C3H8NO5P (P2_1/c) / r2SCAN+rVV10 / zz component of the P electric-field-gradient tensor in its principal axis system 3.42 ×10²¹ V/m² / EFG asymmetry (P) 0.60 / zz component of the N electric-field-gradient tensor in its principal axis system 3.28 ×10²¹ V/m² / EFG asymmetry (N) 0.89 / magnitude of e²qQ/h at the N site 1.62 MHz / highest-frequency N NQR line 1.58 MHz
Pb3B2O6 (C2/m) / r2SCAN+rVV10 / zz component of the B electric-field-gradient tensor in its principal axis system 2.65 ×10²¹ V/m² / EFG asymmetry (B) 0.07 / magnitude of e²qQ/h at the B site 2.60 MHz / highest-frequency B NQR line 1.30 MHz